Computed values

We ran DD-PBE0 on HSE06 geometries on Ge on Si's site next to a vacancy of O in α-quartz SiO2 (space group P3221) (charge +1, spin 1/2, about C1 symmetry, nucleus: O with 1 Si at 1.61 Å and 1 Ge at 1.75 Å, 1.75 Å from the atom with the most spin, the 2nd highest in isotropic coupling's size of 3 such) (remark: this charge is never the stable one) and found that its a_iso(¹⁷O) is -84.6 MHz, its b(¹⁷O) in A∥ = a + 2b is -11.3 MHz, its ¹⁷O CQ is -6.70 MHz and its site spin magnetisation (Voronoi-cell integration) is 0.067 electrons.
When C substituting for O in monoclinic HfO2 (charge +1, spin 1/2, on the O site with 3 Hf at a mean 2.08 Å, about C1 symmetry, nucleus: O with 1 C at 1.46 Å and 3 Hf at 2.20 to 2.22 Å, 1.46 Å from the atom with the most spin) is calculated with PBEsol on HSE06 geometries, the a_iso(¹⁷O) is -5.18 MHz, the b(¹⁷O) in A∥ = a + 2b is -11.6 MHz, the ¹⁷O CQ is -6.95 MHz and the site spin magnetisation (Voronoi-cell integration) is 0.073 electrons.